ωB97X-D3(BJ) gives gaseous SiF3(iPr-amd) (name: (N,N'-diisopropylacetamidinato)trifluorosilane) a narrowest F–Si–N angle of 92 degrees, a max. bond angle F-Si-N of 164 degrees and a bond angle ∠(N–Si–N) of 68 degrees.